First-principles data

a-C:H with 36 at.% H (modeled as C$_{96}$H$_{54}$), one triplet O2 molecule, at the minimum-energy site of one simulation cell, centre 2.17 Å from the closest atom of the guest-free glass, closest contact O···H = 2.18 Å
functional: rev-vdW-DF2 on r2SCAN+rVV10 geometries
remark: not checked against measurements; the glass is a bond-switching model; the search can miss sites where the gas takes an electron or reacts
binding energy of the dissolved species in the host (free gas as zero, negative if bound): -0.07 eV

amorphous-phase Ga$_2$O$_3$, interstitial H (charge 0; with one electron trapped on metals)
functional: r²SCAN
remark: not checked against measurements; a learned potential made the glass; such forms are almost never the stable ones; some sites may ionize in a larger cell
total In, Ga and H hyperfine broadening of the ESR signal (1σ), average of 4 sites: 109.6 mT
narrowest overall EPR linewidth (standard deviation) from In, Ga and H hyperfine interactions across 4 sites: 96.3 mT
SD of the complete ESR hyperfine pattern from In, Ga and H (maximum of 4 sites): 130.1 mT
1σ spread over 4 sites in the rms width of the full EPR spectrum due to In, Ga and H hyperfine splittings: 15.4 mT

bare W(110) slab, Mo(CO)6 adsorbed on a full inhibitor layer of butanal (bound by butanal → C4H7O* + ½ H2; 4.0 per nm²), lateral cell area: 1.48 nm²
functional: optB88-vdW//r2SCAN+rVV10
remark: not checked against measurements
adsorption energy for molecular (undissociated) adsorption, negative if favourable: -0.52 eV

iPrOH adsorbed on bare CoSi2(111), ending in a Si-Co-Si trilayer, coverage 0.91 per nm², intact
functional: rev-vdW-DF2
shortest O_ads–Si_surf bond distance: 1.91 Å

amorphous Ga-Zn oxide (Ga:Zn = 2:1), O atom (bonded to 1 Ga and 2 Zn at 1.82 to 1.93 Å), defect-free, quenched sample 1
functional: r²SCAN
remark: such values missed their lab check; a learned potential made the glass
¹⁷O quadrupole coupling C_Q (eQV_zz/h): 4.82 MHz
asymmetry parameter of the nuclear quadrupole interaction: 0.35

bare TiN(100) versus amorphous SiO$_2$ with 4.1 OH per nm², initial uptake of bis(cyclopentadienyl)dihydridomolybdenum after the inhibitor bis(dimethylamino)dimethylsilane (100 Pa; a full layer wherever it stays), precursor pressure at the surface 10 Pa
functional: transition-state theory on r2SCAN+rVV10 (no better than guessing on published processes)
remark: this method missed its lab check on sticking probabilities; first steps on ideal surfaces, not a film's selectivity; one patch of a glass that a learned potential made; the slab has a lower form; this approach missed its lab check on selectivity; uptake on SiO2 is rough; uptake on TiN(100) may be too low
log10(rate on TiN(100) / rate on SiO$_2$) at 150 °C: 10.7
log10(rate on TiN(100) / rate on SiO$_2$) at 250 °C: 8.6
log10(rate on TiN(100) / rate on SiO$_2$) at 350 °C: 23.1

wurtzite GaN in P63mc, F on N's site, charge +1, spin 1/2, about Cs symmetry, nucleus: F with 3 Ga at 2.05 to 2.07 Å, part of the defect, 2.67 Å from the atom with the most spin
functional: HSE
remark: this charge is never the stable one
atomic spin population (Voronoi partitioning): 0.136 electrons
s-orbital spin population in the atom's PAW sphere: 0.015 electrons
l = 1 component of the spin population in the atom's PAW sphere: 0.030 electrons

isolated Au atom on suspended defect-free graphene, strained 2% biaxially in tension
functional: HSE06+rVV10 on r2SCAN+rVV10 geometries
remark: the same calculation in r2SCAN+rVV10 missed its lab check
E$_{ads}$ at the most favorable site, referenced to the isolated atom, positive for binding: 0.34 eV
relative energy of the permeation transition state (reference: isolated atom): 10.41 eV

non-crystalline In-Zn oxide of metal composition In:Zn = 1:1, O atom (bonded to 2 In and 2 Zn; 2.84 Å from the defect) at an O vacancy (charge +2; the missing O was bonded to 3 In and 1 Zn; nearest metals Zn at 2.1 Å, In at 2.2 Å, In at 2.5 Å, In at 2.7 Å and Zn at 3.4 Å)
functional: r²SCAN
remark: not checked against measurements; a learned potential made the glass; without the cell's charged background, about 0.2 eV higher per unit of positive charge; with the core hole its sign may differ
ΔE$_B$(O 1s, initial state) with respect to the pristine-film O average: 0.27 eV
defect-induced initial-state shift in the O 1s binding energy of the same atom: 0.14 eV

hydrogen interstitial near the heterointerface of an amorphous HfO$_2$ film on amorphous In$_3$GaZn$_2$O$_8$, depth of 2.9 Å in amorphous HfO$_2$ from interface 2, 1 O neighbor(s) in charge state +1, 2 Hf and 1 Zn neighbor(s) in charge state -1
functional: HISS
remark: one site in one model; shallow levels aren't counted
charge state stable throughout the band gap of amorphous In$_3$GaZn$_2$O$_8$: 1 e

bare Pt(111) slab, reaction MoCl5 → MoCl4* + Cl* at a full inhibitor layer of acetic acid (bound by AcOH → C2H3O2* + ½ H2; 7.2 per nm²), less one molecule per cell,, 1.67 nm² supercell, gas pressure 10 Pa
functional: transition-state theory on rev-vdW-DF2//r2SCAN+rVV10
remark: not checked against measurements; each molecule is taken to wait as the bound ion; the adsorbed precursor is ionized, so this holds only at about one per cell; the inhibitors move aside, over an unknown barrier; with estimated vibrations
log10 of the rate constant from the adsorbed state in s⁻¹ at 400 °C: -1.0

the gas-phase dissociative electron attachment e⁻ + IrCp(CO)(NCMe) → Ir(CO)(NCMe)⁻ + Cp, NCMe: acetonitrile
functional: B2GP-PLYP-D3(BJ)//ωB97X-D3(BJ)
remark: not checked against measurements; a ground state's spin is unsure
thermodynamic threshold (T = 0 K): 2.49 eV

CH3N(CH)NH2 adsorbed on Co(0001)
functional: rev-vdW-DF2
remark: this method missed its lab check
formation energy relative to CH$_4$(g), NH$_3$(g) and H$_2$(g): 2.89 eV

ZB gallium(III) arsenide, substitutional F on the As site, charge +1, spin 1/2, about Cs symmetry, nucleus: As with 4 Ga at 2.45 Å, 6.19 Å from the atom with the most spin, mean of 2 alike
functional: HSE
remark: this charge is never the stable one
atomic spin population (Voronoi partitioning): 0.017 electrons
s-orbital spin population in the atom's PAW sphere: 0.002 electrons
l = 1 component of the spin population in the atom's PAW sphere: 0.008 electrons

gaseous In(hfac), name: (hexafluoroacetylacetonato)indium
functional: ωB97M-V without VV10//ωB97X-D3(BJ)
electric dipole moment: 2.17 D

gas-phase dissociative electron attachment e⁻ + c-C5H10 → C5H9 (SMILES [CH]1CCCC1) + H⁻, parent molecule: cyclopentane
functional: r2SCAN-D4//ωB97X-D3(BJ)
remark: not checked against measurements
thermodynamic threshold (T = 0 K): 3.13 eV